Computed values

bare alpha-Al2O3 (0001), C atom (bonded to 3 H and N; one of 6 alike) of intact adsorbed Al(NMe2)3, adsorption density 0.73 nm⁻²
functional: r2SCAN+rVV10
remark: partly dissociated, with a bond stretched by over 18%
minimum C–H bond length: 1.09 Å
longest C–H bond length: 1.10 Å
r(C-N): 1.48 Å
vertical distance above the highest heavy atom of the adsorbate-free surface: 2.6 Å

amorphous In-Ga-Zn oxide (In:Ga:Zn = 1:2:1), O atom (bonded to 1 In and 2 Ga; 3.52 Å from the defect) at interstitial H (charge +1; as a hydroxyl; nearest metals Ga at 2.4 Å, Ga at 2.4 Å, Zn at 2.6 Å, Zn at 2.7 Å and In at 2.8 Å)
functional: LAK on r2SCAN geometries
remark: such values missed their lab check; a learned potential made the glass
C_Q(¹⁷O): 5.09 MHz

hexagonal AlN (aluminum nitride) (P63mc), Be interstitial at the c-screw threading dislocation, b = [0001], u = [0001], lowest-energy core of those found, linear defect density 1/(10.0 Å)
functional: r²SCAN
remark: this method missed its lab check in Si; the core shifts or is rebuilt, so it depends on the defects' spacing
binding energy to the dislocation (positive = attractive) for a mid-gap Fermi level, charge state 0 at the core and +2 in the bulk: 5.45 eV
defect–dislocation binding energy for q = +2, positive for attraction: 3.96 eV
defect–dislocation binding energy for q = +1, positive for attraction: 5.32 eV
defect–dislocation binding energy for q = 0, positive for attraction: 7.43 eV

the aqueous cleavage of the Si-Ge bond of SiH(GeH3)F-GeH3 (a cluster model of SiGe) by HF, 3 further explicit waters, etchant at 1 mol/L, associative path
functional: r2SCAN-D4/SMD//B3LYP-D4
remark: this method missed its lab check; in ωB97M-V/SMD it lies below a neighboring minimum, so is no barrier from that side
ΔG at 25 °C from the separated reactants to the first transition state (Si–F bond formation with hydrogen transfer): 28.2 kJ mol⁻¹
Gibbs energy ΔG of transition state 3 (hydrogen transfer step) with respect to infinitely separated reactants at 25 °C: 47.4 kJ mol⁻¹

Si0.5Ge0.5(100), with OH on each dimer's Si and H on its Ge, on alternate sides of the row, O atom (in C5H13AlO; bonded to C and Al, and to Si of the surface) of reacted AlMe2(OiPr) (turned into C5H14AlO2 (with OH from the slab, on Si)), coverage 0.82 per nm²
functional: HSE06 ΔSCF on r2SCAN+rVV10 geometries
remark: not checked against measurements; one random arrangement of the alloy; other products may be lower
O 1s CLS vs. the central O of C–O–Al in gaseous Me2AlOiPr: 0.21 eV

distorted, bare (100) slab of cubic TaN, N atom (bonded to H, C and Si, and to Ta of the surface; one of 2 alike) of intact adsorbed SiH2(NHtBu)2, adsorption density 0.65 nm⁻²
functional: PBEsol ΔSCF on r2SCAN+rVV10 geometries
remark: its lab check passed, but had no case like this; the thin slab distorts; the surface is metastable, as it has a lower form; the slab is probably too thin, so it may be 0.4 eV off; the hole is probably overscreened in this small cell
BE(N 1s) relative to the Fermi edge with single-line experimental calibration: 399.86 eV
binding energy offset of the nitrogen 1s photoemission peak from the substrate's own peak: 1.23 eV

gaseous W(CO)2, name: dicarbonyltungsten
functional: binary-encounter-Bethe (BEB) theory on G0W0 levels//ωB97X-D3(BJ)
remark: not checked against measurements
total electron ionization cross section at 50 eV: 13.1 Å²
total electron ionization cross section at 70 eV: 13.7 Å²
total electron ionization cross section at 100 eV: 13.3 Å²
total electron ionization cross section at 200 eV: 10.7 Å²
total electron ionization cross section at 500 eV: 6.40 Å²
total electron ionization cross section at 1000 eV: 3.91 Å²

ALD surface step Ru(CH2CHCHCH2)(CO)3* + O* → Ru(CH2CHCHCH2)(CO)2* + CO2* on Ru(0001) with 10.1 nm⁻² of preadsorbed O, supercell area of 1.59 nm²
functional: RPBE//rev-vdW-DF2
remark: a ligand is bound by another atom than usual; the barrier may be too high, as the path starts above the reactants' lowest state; the barrier may be too low, as DFT didn't follow the whole path; a lower path may have been missed
ΔE‡ from the separately adsorbed reactants: 1.10 eV

interstitial N in the subsurface region of the Al-terminated γ-TiAl (110) surface, indices of the four-atom cell, 1.5 N atoms/nm², most stable site up to 2.15 Å deep
functional: rev-vdW-DF2
remark: this method missed its lab check on pure metals
E_abs(N) vs. NH3(g) − 3/2 H2(g) (exothermic if < 0): -1.55 eV
ΔE relative to on-surface N: -0.32 eV

3-atom Pd cluster on TiN(111) terminated by a complete F layer at the positions of the next N layer, lowest-energy geometry found, no chemical reaction with the support
functional: RPBE
remark: the same calculation in r2SCAN+rVV10 missed its lab check; rests on an intact structure that is metastable against reacting with the surface; this method wrongly makes the bulk metal magnetic; an idealized termination
formation energy per atom relative to the bulk metal: 2.03 eV

adsorbed CH3CH2I → adsorbed CH2CH2I + adsorbed H on Rh(111) bearing 2.5 Me-amd ligands per nm², 1.57 nm² cell, Me-amd: N,N'-dimethylacetamidinate
functional: optB88-vdW//rev-vdW-DF2
remark: the same calculation in rev-vdW-DF2 missed its lab check on clean surfaces' barriers; a reactant or product has no intact minimum; the clean surface's cell may differ in width
ΔΔE_TS (covered − clean, each vs. gas phase): 1.01 eV

tetragonal MgF2 (magnesium fluoride) (P42/mnm), rutile-type, [110] uniaxial tension, all other stress components relaxed
functional: r²SCAN
remark: not checked against measurements; approximate; only a few wavevectors were tested
Cauchy stress at the first lattice instability (soft-phonon type): 13.3 GPa
tensile ε_eng at instability onset: 9.5 %

(110)-oriented silicon passivated with one hydrogen atom on each topmost atom, ordered monolayer of the alkene C6H12 (Si-H* + R-CH=CH2 → Si-CH2CH2R*, R = butyl)
functional: rev-vdW-DF2
remark: this kind of calculation missed its lab check
coverage Γ with the lowest energy per adsorbed molecule (3.19 or 4.79): 4.79 molecules/nm²

amorphous In-Ga oxide (In:Ga = 1:2), Ga atom (bonded to 6 O at 1.96 to 2.33 Å), defect-free, quenched sample 4
functional: r2SCAN with semicore states
remark: such values missed their lab check; a learned potential made the glass
⁷¹Ga C_Q: 13.0 MHz

adsorbed WF6 on clean GaSb(110), associative (non-dissociative) adsorption at 0.63 nm⁻²
functional: r2SCAN+rVV10
remark: this method missed its lab check; the gap nearly closes, so it's sensitive to the cell and method
adsorption energy E_ads (negative = exothermic): -0.45 eV

hydroxylated m-HfO2(001) (7.6 μ-OH per nm²), band of the antisymmetric Hf-O stretch of OH bonded to three Hf (mixed with the antisymmetric Hf-O stretch of OH bonded to two Hf; one mode per cell) at the reacting site after the step O-H* + HfCl4 → O-HfCl3* + HCl, 1.1 nm² surface cell
functional: GGA-PBEsol
remark: the product may have lower forms
mean bond distance of the stretching bonds: 2.224 Å

Li at the coincidence interface of Cu(111) with N-terminated TiN(111), one solute atom per 0.66 nm², matched at 4:3 surface cells, rotated by 30°, TiN strained by -2.4% and -2.4%
functional: r²SCAN
remark: not checked against measurements; an idealized interface, with no sites tried inside the TiN
free-surface segregation energy of a substitutional solute in copper, segregated to the Cu fracture surface (negative if bound): -0.80 eV

additional calcium atom in the amorphous Si2N2O matrix, charge q = +2, EF − E_VBM = Eg/2, mean of the per-cell minimum-energy sites
functional: r²SCAN
remark: not checked against measurements; a learned potential made the glass; the guest binds to a flaw of the glass in some cells
formation energy in the Ca-rich limit (bulk Ca reference): -1.57 eV
solution energy relative to a free Ca atom: -3.67 eV

Hf(CH3)F3···Ga(CH3)2F product complex formed by gas-phase ligand exchange between HfF4 and Ga(CH3)3, spin singlet
functional: ωB97X-D3(BJ)
Hf–F distance (bond broken in the reaction): 2.11 Å
Mayer bond order of the Hf–F bond broken in the reaction: 0.50
Ga–C distance (bond broken in the reaction): 4.26 Å
Mayer bond order of the Ga–C bond broken in the reaction: 0.00
hafnium–carbon distance for the bond that the reaction forms: 2.20 Å
MBO of the Hf–C bond that forms in the reaction: 1.07

(001)-oriented silicon strained −3.0% in plane, with its 2×1 surface capped by hydrogen, neutral N atom on Si's site, cell area 2.22 nm²
functional: HSE06-D3(BJ)//r2SCAN+rVV10
remark: r2SCAN+rVV10 missed its lab check
segregation energy from the ninth atomic layer to the top atomic layer, with that site's H gone to the gas as ½ H2 (negative if favourable): -1.44 eV

a-Ga2O3, one triplet O2 molecule, at one cell's bottleneck, in a ring of 5 Ga and 5 O atoms, centred 1.66 Å from the nearest atom of the undisturbed glass, closest contact O to Ga 2.28 Å
functional: r2SCAN on r2SCAN+rVV10 geometries
remark: not checked against measurements; a learned potential made the glass; bonds of the glass change; the search can miss sites where the gas takes an electron or reacts; a lower path may be missing
activation energy of permeability (peak of the lowest-barrier path across the glass, gas-phase reference): 3.24 eV
diffusion activation energy ED (maximum along the most favourable pathway through the glass, measured from the most stable site): 2.32 eV

In-La co-doped h-BN-like AlN (16.7% In, 16.7% La of cation sites), constrained to be planar, zero pressure, one Al32In8La8N48 SQS
functional: r2SCAN+rVV10
remark: not checked against measurements
energy relative to the wurtzite phase: 327.3 meV per formula unit

a shorted capacitor of wurtzite Al0.67Sc0.33N (0001) between W(110) electrodes, 8 cation planes thick, ordered alloy with zigzag chains of the rarer cation, bcc W strained to fit the film, abrupt single-domain model, with 2/3 N added for each outermost cation at its top interface, polarized away from the top interface
functional: LDA on r2SCAN+rVV10 geometries
remark: not checked against measurements; an electrode reconstructed
E⊥ in the film (normal to the film plane, negative if opposing P): -2.6 MV/cm

orthorhombic Hf0.5Zr0.5O2(100) on amorphous SiO2, O vacancy (charge 0; 4.5 Å into the orthorhombic Hf0.5Zr0.5O2 from the interface; nearest its centre are Hf at 2.1 Å, Zr at 2.1 Å and Hf at 2.3 Å) in a stack
functional: PBEsol on HSE06 geometries
remark: atoms' shifts narrowly missed their lab check; one small model of the interface; the alloy is an ordered stand-in
defect-induced initial-state ΔEB(Hf 4f) for one atom at a distance of 2.1 Å from the defect center: 0.12 eV
defect-induced initial-state ΔEB(Zr 3d) for one atom at a distance of 2.1 Å from the defect center: -0.24 eV
defect-induced initial-state ΔEB(Hf 4f) for one atom at a distance of 2.3 Å from the defect center: -0.13 eV
defect-induced initial-state ΔEB(O 1s) for one atom at a distance of 2.5 Å from the defect center: 0.13 eV
defect-induced initial-state ΔEB(O 1s) for one atom at a distance of 2.7 Å from the defect center: 0.12 eV
average initial-state O 1s BE shift due to the defect for the 4 atoms in the lower-valued of 2 groups 2.8 Å from its center: 0.06 eV

AlF3 on the mixed aluminum/ruthenium-terminated RuAl (110) surface
functional: detailed balance with unit sticking on optB88-vdW//rev-vdW-DF2
remark: the same calculation in rev-vdW-DF2 missed its lab check on binding energies
log10(k_des/s⁻¹) at 200 °C: -1.1
log10(k_des/s⁻¹) at 300 °C: 1.9
log10(k_des/s⁻¹) at 400 °C: 4.0

wurtzite gallium nitride, lead dopant on a gallium site, charge 0, spin 1/2, about C3v symmetry, nucleus: Pb with 4 N at 2.23 to 2.25 Å, part of the defect, 2.25 Å from the atom with the most spin
functional: HSE
net spin within the atom's Voronoi cell: 0.190 electrons
l = 0 projected spin population in the atom's PAW sphere: 0.195 electrons
Np↑ − Np↓ in the atom's PAW sphere: -0.050 electrons
d-orbital spin population in the atom's PAW sphere: 0.001 electrons

gaseous SeO2, name: selenium dioxide
functional: binary-encounter-Bethe (BEB) theory on G0W0 levels//ωB97X-D3(BJ)
remark: not checked against measurements
electron energy E_max at peak ionization cross section: 87 eV

B3-type ZnO:Zr with cation-site occupancies of 2.08% Zr and 2.08% compensating vacancies, zero pressure, one Zn46ZrO48 SQS
functional: DFT-LDA
remark: not checked against measurements
unit-cell dimension a: 4.501 Å

cubic BN (boron nitride) (F-43m), iron dopant on a boron site, charge state -2, 3 unpaired electrons, free-carrier scattering neglected, defect concentration 1 × 10²⁰ cm⁻³
functional: r2SCAN + T-matrix and Boltzmann transport
remark: this method missed its lab check on dopants that give free carriers; the defect's scattering is probably a little low; leaves out scattering by the defect's spin or reorientation
lattice thermal conductivity (LTC) at T = 200 K: 515 W/(m·K)
lattice thermal conductivity (LTC) at T = 400 K: 275 W/(m·K)
lattice thermal conductivity (LTC) at T = 600 K: 231 W/(m·K)

antipolar orthorhombic (Pbca) ZrO2 with Al on 6.25% of the cation sites and H on 3.12% of the anion sites, stress-free, one quasi-random Zr30Al2O62H2 cell
functional: GGA-PBEsol
remark: not checked against measurements
calculated band gap (counting any defect levels): 3.65 eV

amorphous InGaZnO4 of low density (4.75 g/cm³), O atom (neighbours Ga at 1.82 Å (which has 4 O), Zn at 1.95 Å (4 O), In at 2.02 Å (6 O), In at 2.61 Å (6 O); 3.82 Å from the defect) at an O vacancy (charge +2; the missing O was bonded to 1 In, 1 Ga and 1 Zn; nearest metals Zn at 2.3 Å, In at 3.3 Å, Ga at 3.3 Å and In at 3.6 Å)
functional: r2SCAN with half a core hole
remark: such values missed their lab check; a learned potential made the glass
O K-edge XAS onset shift vs. the same atom in the defect-free structure: 0.28 eV
shift in the center of gravity of the O K-edge absorption relative to the same atom without the defect: 0.05 eV

indium gallium oxide (amorphous, 3 In per 1 Ga), O atom (bonded to 2 In and 1 Ga; to 3 In and 1 Ga without the defect; 3.27 Å from the defect) at interstitial H (charge +1; as a hydroxyl; nearest metals In at 2.7 Å, In at 2.7 Å, In at 2.8 Å, In at 2.9 Å and In at 3.0 Å)
functional: r²SCAN
remark: not checked against measurements; a learned potential made the glass; includes a lasting rearrangement of the glass; without the cell's charged background, about 0.2 eV higher per unit of positive charge; with the core hole its sign may differ
initial-state oxygen 1s core-electron binding energy minus its mean value in the film without defects: -0.30 eV
initial-state O 1s core-level shift (CLS) from the same atom's binding energy in the pristine structure: -0.44 eV